According to PBE, TlBr2 [I4_1/a, no. 88] has a computed smallest direct band-gap energy E_g,dir of 1.74 eV.